compound  space group  case  theory  remark  Q_Bader(Sb), q = -3 [e]
ZrSiO4  I41/amd  Sb on Si's site  r2SCAN  this charge state isn't settled  1.34